Computed values

[TASK] H_i near the a-HfO2/a-InGaZn4O7 interface, 1.1 Å from interface 1 in a-InGaZn4O7, bonded to 1 O for q = +1 and to 1 Hf + 1 Zn for q = -1 (remark: one site in one model; shallow levels aren't counted): stable charge state q for any EF in the a-InGaZn4O7 gap = 1 e